Compound  System  Functional  Remark  Thermodynamic threshold energy at 0 K [eV]
F⁺ + Li + 2e⁻ channel in the electron ionization of gas-phase LiF  -  r2SCAN-D4//ωB97X-D3(BJ)  not checked against measurements  23.26
dissociation of an isolated V(O)H₂ molecule into V(O)H and H⁻ upon capture of a free electron  -  ωB97M-V//ωB97X-D3(BJ)  not checked against measurements  1.60
gas-phase dissociative ionization e⁻ + Ni(OMe) → Ni + OCH3⁺ (rearranged) + 2 e⁻  -  B2GP-PLYP-D3(BJ)//ωB97X-D3(BJ)  not checked against measurements; the double hybrid and the other functionals disagree; spin-contaminated; an electronic state is unsure  9.14
gas-phase DEA pathway of SiF(NH₂) with SiF⁻ as the ionic fragment and NH₂ as the neutral fragment  -  ωB97M-V//ωB97X-D3(BJ)  not checked against measurements  3.95
the gas-phase dissociative electron attachment e⁻ + Se(NEtMe)(OH) → Se(OH)⁻ + NEtMe  -  r2SCAN-D4//ωB97X-D3(BJ)  not checked against measurements  0.38
electron-impact ion-pair formation from gas-phase MgH(NH₂) yielding MgH⁺ and NH₂⁻  -  B2GP-PLYP-D3(BJ)//ωB97X-D3(BJ)  not checked against measurements  9.91
gas-phase EI fragmentation pathway SiH(OH)₂ + e⁻ → [SiH(OH)]⁺ + OH + 2e⁻  -  PBE0-D3(BJ)//ωB97X-D3(BJ)  not checked against measurements  12.58
gas-phase ion-pair dissociation e⁻ + SiF₃(OSiH₃) → SiF₂(OSiH₃)⁺ + F⁻ + e⁻  -  PBE0-D3(BJ)//ωB97X-D3(BJ)  not checked against measurements  11.53
the gas-phase dissociative ionization e⁻ + Y(tBu)Cl2 → YCl2⁺ + tBu + 2 e⁻  -  ωB97M-V//ωB97X-D3(BJ)  not checked against measurements  9.11
the gas-phase dissociative ionization e⁻ + tBuNH2 → NHtBu + H⁺ + 2 e⁻  parent molecule: tert-butylamine  r2SCAN-D4//ωB97X-D3(BJ)  -  17.64
gas-phase reaction e + AlClBr₂ → AlBr₂ + Cl⁺ + 2e  -  CCSD(T)//ωB97X-D3(BJ)  not checked against measurements  17.80
gas-phase dissociative electron attachment e⁻ + C2F5CH=CH2 → C2F5 + C2H3⁻  parent molecule: 3,3,4,4,4-pentafluoro-1-butene  PBE0-D3(BJ)//ωB97X-D3(BJ)  not checked against measurements  3.83